[HSE06+D3(BJ)] AuCl3 in P21/c, no. 14: calculated Eg^dir = 2.533 eV, median energy of optical transitions = 6.006 eV
[HISS] Sn2SeO5 in P-421c: calculated Eg^dir = 4.592 eV
[HSE06@PBE] WO3 in P21/c: calculated Eg^dir = 3.375 eV [observed: WO3 (monoclinic, P21/c): band gap = 2.8 eV]
[HSE06@PBE] NaH in Fm-3m: calculated Eg^dir = 5.811 eV